Simulation summary

At the Boltzmann equation in PET-MAD, on a structure that the potential relaxed and DFT didn't level, monoclinic SrBiScHfO₆ [Pc] (temperature: 300) shows a coherence fraction κ_C/κ_L at 300 K (MLIP, BTE) of 35.48 %, a relative contribution of four-phonon processes to the scattering of heat-carrying modes at 300 K, from the Boltzmann transport equation with a machine-learned potential of 13.0 %, a Λ_50 at 300 K (phonon BTE, MLIP) of 13.0 nm, a lattice thermal conductivity along the a axis at 300 K from the Boltzmann transport equation with a machine learning interatomic potential of 1.58 W/mK, a κ_ph,b (300 K, MLIP + BTE) of 1.77 W/mK and a lattice thermal conductivity along [001] at 300 K obtained by solving the BTE with MLIP force constants of 1.59 W/mK.